wurtzite AlN with Y on 16.7% of the cation sites, stress-free, one quasi-random Al40Y8N48 cell, lowest unconstrained path found for polarization reversal in 48 formula units
functional: HSE06 on r²SCAN+rVV10 geometries
computed band gap E<sub>g</sub> (at the transition state): 4.22 eV

amorphous Ga-Zn mixed oxide with a molar Ga-to-Zn ratio of 1:5, H atom (of a hydroxyl; nearest O at 0.988 and 1.86 Å; its O has Ga at 1.89 Å (which has 4 O), Zn at 1.96 Å (4 O)) at interstitial H (charge +1; as a hydroxyl; nearest metals Ga at 2.3 Å, Zn at 2.6 Å, Ga at 2.7 Å, Zn at 2.9 Å and Zn at 3.1 Å)
functional: r²SCAN
remark: such values missed their lab check, which had only other elements; a learned potential made the glass
²H quadrupole coupling C_Q (eQV_zz/h): 0.229 MHz
electric-field-gradient (EFG) asymmetry η: 0.08

abstraction reaction In(CH<sub>3</sub>)<sub>3</sub> + OH → In(CH<sub>2</sub>)(CH<sub>3</sub>)<sub>2</sub> + H<sub>2</sub>O in the gas phase
functional: ωB97X-D3(BJ)
internuclear separation of the reacting C–H bond in the first reactant: 1.10 Å
Mayer bond order (MBO) of the reactive C–H bond in the first reactant: 0.95
Hirshfeld stockholder charge of the first reactant's indium atom: 0.60 e
C Hirshfeld charge (reaction site, first reactant): -0.31 e

anatase TiO<sub>2</sub> supercell of 16 formula units containing 4 Ta substituted for Ti and 1 Ti vacancy, lowest-energy configuration found, relaxed to zero stress, space group C2, parent anatase axes with a ≤ b, single domain at 0 K and constant strain
functional: GGA-PBEsol
remark: the same calculation in r2SCAN+rVV10 missed its lab check; a very soft mode makes the permittivity uncertain along one axis; functionals disagree over twofold along one direction; functionals disagree on whether it's polar
⟨ε<sub>s</sub>⟩: 137
static dielectric tensor component ε<sub>aa</sub>: 193
static permittivity ε<sub>b</sub>: 193
static k value in the c direction: 25.3

near-interface Si dangling bond (back bonds: 2 Si, 1 O) in a HfO<sub>2</sub>/SiO<sub>2</sub>/Si(001) stack, 0.6 Å into the Si from interface 1, the upper (001) face of Si against SiO2, total charge 0, reaction: Si-H → bare Si + H in a nearby bond
functional: HSE
remark: one path at one site in one model; the products have a lower arrangement; this method missed its lab check
reverse barrier: 0.68 eV
energy change of the reaction (products minus reactants): 2.41 eV

reaction MoI<sub>4</sub>* + SiCl<sub>3</sub>* → MoI<sub>3</sub>* + SiCl<sub>3</sub>I* on the Si-terminated Mo<sub>3</sub>Si(110) surface
functional: harmonic transition-state theory on RPBE//rev-vdW-DF2
remark: an adsorbed state has a lower form, perhaps behind a barrier; a lower minimum than the products' lies just after the saddle
lg(k<sub>rev</sub>/s⁻¹) at 300 °C, site-normalised, unit coverages: 6.4

monoclinic (P21/c) Hf0.5Zr0.5O2 with Al on 6.25% of the cation sites, Ce on 3.12% of the cation sites and compensating vacancies on 1.56% of the O sites, stress-free, one quasi-random Zr15Hf14Al2CeO63 cell
functional: GGA-PBEsol
ε<sub>r</sub>^S (static, mean): 20.2
smallest principal component of the clamped static dielectric tensor: 17.2
intermediate principal component of the static permittivity tensor (clamped): 21.5
maximum principal value of the clamped static dielectric tensor (constant strain): 22.0

formation of cyclo[CH(SiH)CHCHCHCH]* and H* from cyclo[CH(SiH<sub>2</sub>)CHCHCHCH]* on the CoSi(100) facet with Co/Si termination
functional: rev-vdW-DF2
remark: not checked against measurements
surface reaction energy ΔE, each adsorbate in its own cell: 0.32 eV

amorphous 5:1:6 indium-gallium-zinc oxide, Zn atom (bonded to 5 O; 3.84 Å from the defect) at an O vacancy (charge +2; the missing O was bonded to 2 In and 1 Zn; nearest metals Zn at 2.1 Å, In at 2.4 Å, In at 2.4 Å, Zn at 3.0 Å and In at 3.3 Å)
functional: r²SCAN
remark: such values missed their lab check; a learned potential made the glass; includes a lasting rearrangement of the glass
electric quadrupole interaction constant C_Q(⁶⁷Zn): 13.9 MHz
electric-field-gradient (EFG) asymmetry η: 0.72

an extra Ir atom in amorphous SiO2, charge -1, Fermi level at mid-gap, mean over cells' lowest sites
functional: DD-PBE0 on r²SCAN geometries
remark: not checked against measurements; a learned potential made the glass
incorporation energy relative to an isolated Ir atom: 0.78 eV

GeCl<sub>2</sub>(OH) → GeCl(OH) + Cl (gas phase)
functional: B2GP-PLYP-D3(BJ)//ωB97X-D3(BJ)
remark: not checked against measurements
BDE(0 K): 1.79 eV

amorphous 5:1:3 indium-gallium-zinc oxide, O atom (bonded to 1 In, 1 Ga and 1 Zn at 1.77 to 2.18 Å), pristine structure from quench run 1
functional: LAK on r²SCAN geometries
remark: such values missed their lab check; a learned potential made the glass
¹⁷O quadrupolar coupling constant C_Q: 3.93 MHz